crystal	space group	system	method	remark	result
Ru-doped Σ3 (110) twist grain boundary of bcc Mo	-	substitutional (Mo replaced), solute loading 1.19 atoms per nm²	DFT (r2SCAN)	-	minimum Ru-Mo distance 2.68 Å; net atomic charge of the Ru solute from Bader analysis -0.85 e; Δδ$_{n}$ (normal expansion, relative to clean GB) -0.02 Å
Si(100)-(2×1), with one H on each dimer atom	-	band of the Si-H stretch of SiH bonded to three Si (5 modes per cell) at the reacting site before the step Si-H* + Hf(MeCp)2Me(OMe) → Si-Hf(MeCp)2(OMe)* + CH4, 1.2 nm² cell	DFT (PBEsol)	-	ω$_{harm}$ (intensity-weighted mean) 2097 cm⁻¹
low-cristobalite SiO$_{2}$ (101) facet carrying trimethylsilyloxy groups at 2.4/nm² and OH at 2.4/nm²	-	intact adsorbed MoCl5, surface coverage 0.61 nm⁻²	r²SCAN on r²SCAN+rVV10 geometries	one of several forms of this termination	adsorbate-induced vacuum level shift relative to the adsorbate-free surface 0.35 eV
hydroxylated Al$_{2}$O$_{3}$(0001) of the α phase, with 15.3 bridging OH groups per nm²	-	reaction O-H* + Al2Cl6 → O-Al2Cl5* + HCl (first ligand exchange), in-plane supercell area of 1.37 nm²	RPBE//r²SCAN+rVV10	r2SCAN+rVV10 missed its lab check on barriers; a barrierless path may exist; a higher saddle may lie on the way	activation energy E$_{a}$ measured from the adsorbed state 1.06 eV; saddle-point energy relative to the reactant asymptote -0.25 eV
polar orthorhombic (Pca21) HfO2 with Eu on 18.8% of the cation sites and compensating vacancies on 4.69% of the O sites	-	stress-free, one quasi-random Hf26Eu6O61 cell	r²SCAN+rVV10	the polar phase is strongly distorted; a more distorted form of the stress-free polar phase is lower	mean atomic charge of Eu from Bader analysis 2.21 e; mean atomic charge of Hf from Bader analysis 2.72 e; mean atomic charge of O from Bader analysis -1.38 e
titanium aluminide	P4/mmm	bound Ar–vacancy pair, with the vacancy on the Al site,, Ar adjacent to 4 Ti and 4 Al	r²SCAN+rVV10 on rescaled r²SCAN geometries	not checked against measurements; run without spin, though r2SCAN would give the crystal moments	vacancy trapping energy of interstitial argon neglecting zero-point energy (positive when trapping is favorable) 4.69 eV; Ar–vacancy binding energy (relative to interstitial Ar, positive for attraction, with r2SCAN ZPE correction) 4.71 eV
bare β-Ga2O3(010)	-	band of the skeletal bend at Mo bonded to Cl and four O (mixed with the skeletal bend at Ga bonded to Cl and three O; one mode per cell) at the reacting site after the step MoO2Cl2 → MoO2Cl* + Cl*, 1.4 nm² cell	r²SCAN+rVV10	not checked against measurements; other bonds also changed, which the equation doesn't show; the product may have lower forms; less sure, as it couples to atoms that were held	IR band intensity per simulation cell (electric field along the surface normal) 17 km/mol
the reaction Co(tmeda)Cl2* → Co(tmeda)Cl* + Cl* on Si-terminated CoSi2(111) precovered with 2.7 N(CH3)2 per nm²	-	1.49 nm² cell, tmeda: tetramethylethylenediamine	optB88-vdW//rev-vdW-DF2	the same calculation in rev-vdW-DF2 missed its lab check on clean surfaces' barriers; the clean surface was searched harder than the layer; only an estimate, as no saddle converged; it binds differently on the clean surface	ΔΔE_TS (covered − clean, each vs. gas phase) 0.34 eV
reaction TiI4* + SiCl3* → TiI3* + SiCl3I* on the Si/Ti-terminated Ti5Si3(0001) surface	-	-	rev-vdW-DF2	the program warned about an electronic state; the barrier may be too low, as DFT didn't follow the whole path	stretched Ti-I bond length in the TS geometry (bond breaking) 3.81 Å; I–Si distance in the transition state, forming bond 2.65 Å; rigid-slab imaginary frequency at the first-order saddle point, given as a positive number 30 cm⁻¹; total net Bader charge of the adsorbed species in the TS geometry -1.66 e; ZPE correction to the forward barrier -0.02 eV
Al(CH$_{3}$O)$_{2}$(CH$_{3}$) + CH$_{3}$OH → Al(CH$_{3}$O)$_{3}$ + CH$_{4}$ (gas-phase protonolysis)	-	-	transition-state theory with Eckart tunneling on ωB97M-V//ωB97X-D3(BJ)	this method missed its lab check on rates; overstated, as the saddle lies below the reactants	log10 per-collision reaction probability (HPL, 100 °C) -4.2; log10 per-collision reaction probability (HPL, 200 °C) -4.4; log10 per-collision reaction probability (HPL, 300 °C) -4.5; log10 per-collision reaction probability (HPL, 400 °C) -4.6
gas-phase reaction [Cd(OEt)2]2 → 2 Cd(OEt)2	-	-	a collision-limit estimate on PBE0-D3(BJ)	not checked against measurements	log10 of the upper-bound first-order rate constant (s⁻¹) in the high-pressure limit at 200 °C 2.8
amorphous In-Zn oxide (In:Zn = 2:1)	-	O atom (bonded to 4 In at 2.17 to 2.23 Å), defect-free, quenched sample 3	LAK on r²SCAN geometries	such values missed their lab check; a learned potential made the glass; the sign means little, as η is near 1	NQCC C_Q for ¹⁷O 2.21 MHz
the reaction Hf(NH3)I3* → HfI3* + NH3* on Hf/N-terminated HfN(100)	-	-	optB88-vdW//rev-vdW-DF2	this method puts whole depositions too far uphill	reaction energy relative to isolated adsorbed species, without coadsorbate interactions 0.03 eV
bare Pt(111) surface	-	surface Pt atom (bonded to 9 Pt, and to C of the adsorbate; 0.1 Å above the adsorbate-free surface's top heavy atom; one of 2 alike) beside the adsorbed product of the step CoCp(CO)2 → Co(C5H5)(CO)* + CO*, surface coverage 0.94 nm⁻²	r²SCAN+rVV10	not fully relaxed in its magnetic state; the product may have lower forms	minimum Pt–Pt bond length 2.74 Å; max. Pt-Pt bond distance 2.88 Å; Pt–C(ads) bond length 1.97 Å
titanium monosilicide	Pnma	Y$_{Ti}$ defect, chemical-potential range limited by precipitation of the pure elements or by vacancies forming spontaneously, without other compounds as competing phases	optB86b-vdW on r²SCAN geometries	not checked against measurements	dissolution energy of Y from bulk Y (Ti-rich) 1.00 eV; dissolution energy of Y from bulk Y (Si-rich) -0.54 eV
Rh(acac)(cod)/CH$_{3}$OH thermal ALD process for Rh on Rh(211)	-	doses: 10 Pa for 2 s then 100 Pa for 10 s, with 5 s purges, acac: acetylacetonate, cod: 1,5-cyclooctadiene	a mean-field microkinetic model on r²SCAN+rVV10//rev-vdW-DF2 (worse than guessing on published processes)	this model missed its lab check; every site acts as a step edge in the model; the precursor already loosens a ligand as it lands; the model has no sink for the precursor's carbon, so any that stays limits growth; saturation is unsure, as dense layers rebuild the surface; the slab's lower magnetic state isn't used; no growth of Rh, with solid C favoured; that may be false, as this functional puts deposition too far uphill	net areal density of Rh atoms added per cycle at 100 °C 0.00 atoms/nm²; net areal density of Rh atoms added per cycle at 200 °C 0.00 atoms/nm²; net areal density of Rh atoms added per cycle at 300 °C 0.00 atoms/nm²; net areal density of Rh atoms added per cycle at 400 °C 0.00 atoms/nm²